Calculated properties

[r2SCAN] HfAuAl (F-43m) (remark: signs depend on the cell's orientation): ionic Pockels tensor component r41^ion = -0.29 pm/V
[r2SCAN + SOC] pseudowollastonite-type BaGeO3 (C2/c), holes (remark: The holes are so heavy that they may hop rather than move in bands, which the calculation assumes): absolute Seebeck coefficient S(T = 600 K) at doping level N = 1e+18 cm⁻³ = 810 μV K⁻¹, absolute Seebeck coefficient S(T = 600 K) at doping level N = 1e+19 cm⁻³ = 611 μV K⁻¹, absolute Seebeck coefficient S(T = 600 K) at doping level N = 1e+20 cm⁻³ = 413 μV K⁻¹, absolute Seebeck coefficient S(T = 600 K) at doping level N = 1e+21 cm⁻³ = 215 μV K⁻¹
[HSE06] C₇H₇MgNO₆ (C2/c): high-frequency relative permittivity = 2.65, refractive index n = 1.63, optical birefringence = 0.274, normal-incidence reflectance below the band gap = 0.057, electronic polarizability = 17.0 Å³ per formula unit
[r2SCAN+rVV10 and r2SCAN] CdMg₂Se₂Te (Cmc2₁) (remark: signs depend on the cell's orientation): piezo coefficient d15 = -11.9 pC/N, piezo coefficient d24 = -12.4 pC/N, piezo coefficient d31 = -3.4 pC/N, piezo coefficient d32 = -3.9 pC/N, piezo coefficient d33 = 7.5 pC/N
[r2SCAN] omeiite (OsAs2) (Pnnm): root-mean-square displacement of Os along one axis at 0 K = 0.025 Å, root-mean-square displacement of As along one axis at 0 K = 0.034 Å
[r2SCAN] Cd₄KP₃ (R-3m): shortest Cd–P bond length = 2.56 Å, shortest K–P bond length = 3.37 Å
[r2SCAN and r2SCAN+rVV10] BaS₂ (Immm): static dielectric constant = 10
[r2SCAN] AlGa₂MnS₆ (C2/c): average on-site IFC (Mn) = 136 N/m, average on-site IFC (Ga) = 174 N/m, average on-site IFC (Al) = 127 N/m, average on-site IFC (S) = 145 N/m
[r2SCAN] HoIn₅Rh (P4/mmm): TCR at 300 K = 0.35 % per K, electrical resistivity at 77 K = 2.8 μΩ·cm, resistivity of a 8 nm nanowire along the most favorable of the three axes at 300 K = 28 μΩ·cm, current-weighted carrier mean free path ℓ (300 K) = 13 nm, Drude scattering time τ at 300 K = 14 fs, electronic thermal conductivity from the Wiedemann–Franz law at 300 K = 51 W/m·K
[HSE06 + SOC] La₄O₁₂Zr₃ (P-1), hole carriers: peak relaxation-time-normalized power factor at 300 K = 12 ×10¹⁰ W/(m K² s), peak relaxation-time-normalized power factor at 600 K = 16 ×10¹⁰ W/(m K² s), peak relaxation-time-normalized power factor at 900 K = 18 ×10¹⁰ W/(m K² s)
[r2SCAN] CuWO4 (P-1): rms displacement of Cu along the a axis at 298 K = 0.096 Å, √⟨u_b²⟩ of Cu at 298 K = 0.078 Å, rms displacement of Cu along c at 298 K = 0.077 Å, rms displacement of W along the a axis at 298 K = 0.075 Å, √⟨u_b²⟩ of W at 298 K = 0.071 Å, rms displacement of W along c at 298 K = 0.067 Å
[r2SCAN] GaO₆SbZr (P4₂nm): ordinary index of refraction no (E ⊥ c) = 2.025, refractive index for polarisation parallel to the c-axis = 2.143